Calculated properties

The (11-20) surface of InSbSe2 [R-3m] (10.4 Å film) was studied in r2SCAN meta-GGA, where its calculated energy gap equals 0.00 eV.